DFT results

LaBiAl2O6 (No. 123); DFT-PBEsol; effective mass of electrons 0.41 m_0
Ru2Ni (No. 62); MACE-MPA-0 (machine-learned potential) (remark: without LO-TO splitting); highest Γ-point phonon frequency 187 cm⁻¹
SiSn (No. 8), under biaxial strain of -1% in the (001) plane; DFT (LDA); energy difference ΔE with respect to the unstrained lattice 2.194 meV/atom; average in-plane stress (tensile positive) -1.283 GPa
Fe2Pd6Au (No. 69), non-spin-polarized; DFT (LDA); density of states N(E) averaged over approximately EF ± 0.4 eV 1.804 states/eV per atom